Simulation summary

[DFT (PBE)] HfZr3O8 (I-42m), neutral Hf-on-Zr antisite (site 1 of 2), 24-atom cell, from the pure elements (remark: doubtful: it includes the strain energy of another functional's geometry): energy of formation = -0.31 eV
[DFT (PBEsol)] Mg1 O2 Zn1 (R-3m), neutral lithium interstitial defect (Li_i), in-plane biaxial strain of +2.4%, (0001) orientation (pseudocubic {111}), 28-atom simulation cell, elemental phases as reference: energy of formation = 2.28 eV
[r2SCAN meta-GGA] W2MoSi6 (C222), neutral W vacancy, 36-atom cell, from the pure elements (remark: doubtful: it includes the strain energy of another functional's geometry): energy of formation = 2.60 eV
[MACE-MPA-0 (machine-learned potential)] N1 Ti1 (I4/mmm), neutral titanium-site vacancy (V_Ti), (001) biaxial strain ε = -4.5%, 32-atom cell, N-rich limit: energy of formation = -0.43 eV
[rVV10] Se1 Te1 W1 (P63mc), neutral tungsten-on-tellurium antisite (W_Te), relative to the pure elements, supercell of 24 atoms: energy of formation = 4.38 eV
[PBE+D3] Al1 In1 O4 Zn1 (R3m), neutral indium-on-aluminum antisite (In_Al), relative to the pure elements, supercell of 49 atoms (remark: doubtful: it includes the strain energy of another functional's geometry): energy of formation = 3.66 eV
[r2SCAN meta-GGA] Ag3 Zn1 (P63/mmc), neutral silver-on-zinc antisite (Ag_Zn), Ag-rich case, periodic cell with 24 atoms: energy of formation = 0.07 eV
[PET-OMAD-S+D3(BJ) (machine-learned potential)] Hg1 Te2 Zn1 (R3m), neutral tellurium-on-zinc antisite (Te_Zn), relative to the pure elements, supercell of 28 atoms: energy of formation = 2.19 eV
[DFT-LDA] S1 Se1 Zn2 (P3m1), neutral copper interstitial defect (Cu_i), in-plane strain: +1% biaxial, plane: (0001), cell size: 36 atoms, μi = μi(pure element) (remark: doubtful: it includes the strain energy of another functional's geometry): energy of formation = 2.10 eV
[r2SCAN meta-GGA] Al1 Ga2 In1 O6 (Cm), neutral oxygen-site vacancy (V_O) (next to 2 Ga and 1 In), relative to the pure elements, supercell of 30 atoms: energy of formation = 3.33 eV
[DFT (PBEsol)] AlAs (Pa-3), neutral As vacancy, 32-atom cell, Al-rich: energy of formation = 2.24 eV
[MACE-MPA-0 (machine-learned potential)] Hf3 O8 Ti1 (P-43m), neutral hafnium-site vacancy (V_Hf), relative to the pure elements, supercell of 24 atoms: energy of formation = 16.21 eV
[DFT (PBE)] Mg2Zn3S5 (Cm), neutral Zn-on-Mg antisite (site 1 of 2), 30-atom cell, from the pure elements: energy of formation = 1.19 eV
[PBE+D3(BJ)] S1 Se1 Zr1 (P3m1), neutral sulfur-site vacancy (V_S) (site 1 of 3), relative to the pure elements, supercell of 36 atoms: energy of formation = 3.93 eV
[r2SCAN meta-GGA] SnGeSi2O8 (Cmm2), neutral Ge-on-Si antisite (site 1 of 2), 24-atom cell, from the pure elements (remark: doubtful: it includes the strain energy of another functional's geometry): energy of formation = 2.96 eV
[DFT (PBE)] Ga2 Se1 Te1, neutral selenium-on-tellurium antisite (Se_Te) in a sheet, relative to the pure elements, supercell of 36 atoms: energy of formation = -0.57 eV